Computed values

trigonal Pt2 Re2 Se5 Te3 in P3m1, no. 156 | GAM (remark: doubtful) | largest spin moment on one atom 0.542 μB
tetragonal In1 N1 Nd2 O3 in I4mm, no. 107 | PBEsol | largest spin moment on one atom 2.863 μB
C14H24N2NiO15P4 in C2/c, at 1 GPa | rVV10 | largest spin moment on one atom 1.589 μB
tetragonal As1 Te1 U1 in I4/mmm, no. 139 | N12-SX | largest spin moment on one atom 1.984 μB; vs experiment: ordered moment = 1.6 μB (UGeTe type, for U)